{"formula": "monoclinic ZrCu₅Al₇", "sg": "C2", "case": "neutral Vac_Al defect (next to 7 Al, 6 Cu and 1 Zr), 26-atom supercell, elemental reference states", "xc": "HSE06", "remark": "doubtful: it includes the strain energy of another functional's geometry", "defect formation energy [eV]": 1.76}